| compound | symmetry | case | method | remark | result |
|---|---|---|---|---|---|
| Ca2InPd(110) | P4/mmm, No. 123 | 5.0 Å thick layer | hybrid DFT (HSE06) | doubtful: it includes the strain energy of another functional's geometry | E_surf 0.59 J/m^2 |
| CSc5 | R-3m, No. 166 | - | DFT (r2SCAN) | - | V/N 21.6 Å³ per atom |
| K2TlBr3 | Immm | - | HSE12 | - | calculated E_g 4.82 eV |
| CSnY2(11-20) | P6_3/mmc, No. 194 | 5.4 Å thick layer | DFT (r2SCAN) | - | E_surf 1.27 J/m^2 |